Relaxed structures from a DFT study of a vacancy of O next to interstitial H in Y2O3 (Ia-3)

They can include metastable forms, forms that only their symmetry keeps from distorting, and reference structures, such as a clean host or a free molecule. Many lattices were held, and may come from another functional. Learned potentials proposed many of the starting structures, and made any amorphous part.

A supercell with the defect (1 H, 95 O and 64 Y atoms, charge +1), relaxed in r2SCAN:
160
Lattice="0 -10.6089 -10.6089 -10.6089 10.6089 0 10.6089 0 -10.6089" pbc="T T T"
O 6.798 -6.686 -20.174
O 9.566 -9.115 -19.839
O 1.378 -1.041 -19.726
Y 7.615 -5.306 -18.569
Y -2.306 0.001 -18.565
Y 5.305 -2.651 -18.221
Y 0.003 2.653 -18.224
O 9.232 -6.348 -17.407
O 3.926 -4.259 -17.385
O 1.379 1.043 -17.402
O 6.345 -6.792 -17.292
O 1.046 -3.807 -17.29
O -1.045 -1.49 -17.293
O 6.796 -3.926 -16.952
O -1.49 1.382 -16.957
O 3.814 -1.38 -16.948
Y 7.961 -7.611 -15.917
Y 5.318 -5.304 -15.923
Y 2.646 -2.993 -15.912
Y -2.654 -2.303 -15.913
Y -0.004 0.001 -15.915
Y 2.648 2.306 -15.908
O 3.804 -6.695 -14.89
O -1.494 -3.923 -14.871
O 9.115 -3.926 -14.873
O 1.486 -1.384 -14.864
O -3.816 1.385 -14.868
O 4.241 -3.834 -14.47
O -4.264 -1.488 -14.533
O 6.358 -1.492 -14.545
O 1.045 1.486 -14.529
O -1.046 3.819 -14.532
O 3.926 -9.561 -14.422
O 6.679 -6.346 -14.423
O 1.373 -4.269 -14.427
O -1.384 -1.041 -14.419
O 3.929 1.028 -14.411
Y 5.313 -7.963 -13.611
Y -0.012 -2.652 -13.609
Y 2.968 -5.377 -13.35
Y -2.309 -5.305 -13.262
Y -3.003 -0.002 -13.263
Y 2.305 -0.006 -13.267
Y 7.631 0.019 -13.268
Y -2.31 5.304 -13.267
Y 5.364 -2.61 -12.971
Y -0.002 -7.96 -12.92
Y -5.307 -2.653 -12.915
Y 0.001 2.657 -12.918
O 1.388 -6.345 -12.113
O -3.924 -4.26 -12.099
O 6.631 -4.257 -12.103
O 3.918 -1.136 -12.101
O -6.685 -1.042 -12.098
O -1.385 1.047 -12.102
O 1.374 4.262 -12.099
O 4.261 -6.723 -12.003
O -1.041 -3.813 -11.988
O 1.034 -1.486 -11.981
O -4.274 1.504 -11.985
O 6.346 1.486 -11.99
O 4.26 3.813 -11.987
O -1.066 6.797 -11.99
O 1.497 -9.222 -11.653
O -1.484 -6.683 -11.651
O 6.807 -1.373 -11.67
O 1.494 1.374 -11.654
O -1.504 3.928 -11.653
H 3.788 -3.94 -11.643
O -3.813 -1.375 -11.649
Y 2.655 -7.605 -10.611
Y -0.001 -5.306 -10.617
Y -2.654 -2.996 -10.611
Y -7.959 -2.308 -10.609
Y 2.599 -2.235 -10.561
Y -10.605 0.003 -10.607
Y -5.309 -0.003 -10.606
Y -0.018 0.014 -10.616
Y 5.313 -0.001 -10.611
Y -2.644 2.295 -10.613
Y 7.959 2.308 -10.609
Y 2.651 2.999 -10.609
Y -5.218 5.229 -10.571
Y -0.004 5.305 -10.607
Y -2.65 7.619 -10.605
O 1.534 -3.92 -9.603
O -1.488 -1.379 -9.566
O -6.797 1.387 -9.563
O 3.818 1.372 -9.577
O -3.797 3.918 -9.56
O 1.487 6.683 -9.565
O -1.495 9.231 -9.569
O 1.057 -6.791 -9.236
O -4.256 -3.813 -9.226
O -6.35 -1.49 -9.225
O 4.254 -1.495 -9.234
O -1.044 1.492 -9.232
O 1.04 3.816 -9.228
O -4.273 6.783 -9.237
O -1.365 -4.263 -9.118
O 1.381 -1.035 -9.123
O -3.925 1.046 -9.114
O 6.681 1.034 -9.127
O -6.662 4.267 -9.128
O 3.925 4.26 -9.114
O -1.387 6.353 -9.116
Y -0.007 -2.655 -8.302
Y -5.304 2.636 -8.285
Y 5.307 2.653 -8.308
Y 0 7.96 -8.302
Y 2.317 -5.306 -7.956
Y -7.617 -0.002 -7.956
Y -2.306 0.001 -7.957
Y 2.307 5.305 -7.955
Y 3.009 0.011 -7.947
Y -2.987 5.311 -7.934
Y 0 2.653 -7.612
Y -5.306 7.954 -7.607
O -3.922 -1.044 -6.797
O 1.381 1.038 -6.804
O -1.379 4.261 -6.796
O -6.681 6.345 -6.795
O -3.927 9.565 -6.798
O 1.047 -3.818 -6.7
O -1.035 -1.496 -6.693
O -6.349 1.49 -6.679
O 4.264 1.489 -6.69
O -4.258 3.813 -6.684
O -9.111 3.925 -6.351
O 3.814 -1.38 -6.349
O -1.489 1.377 -6.349
O 1.489 3.924 -6.344
O -3.813 6.686 -6.348
Y 0.003 -5.305 -5.308
Y -2.636 -2.308 -5.319
Y -5.302 0.009 -5.314
Y 0.003 -0.002 -5.306
Y 2.645 2.291 -5.318
Y -2.65 2.995 -5.302
Y -5.305 5.302 -5.299
Y -0.01 5.306 -5.313
Y -7.957 7.61 -5.303
Y -5.303 10.606 -5.303
O 1.492 -1.381 -4.262
O -3.811 1.379 -4.263
O -6.796 3.92 -4.259
O 1.043 1.49 -3.929
O -1.042 3.814 -3.926
O -6.348 6.795 -3.925
O -1.377 -1.043 -3.821
O -3.924 4.259 -3.812
O -9.232 6.348 -3.816
Y 0 -2.652 -2.997
Y -5.306 2.654 -2.995
Y 2.308 -0.002 -2.652
Y -7.613 5.305 -2.651
O -1.375 1.047 -1.494
O -9.569 9.118 -1.379
O -6.796 6.684 -1.042
Y -5.305 5.306 0
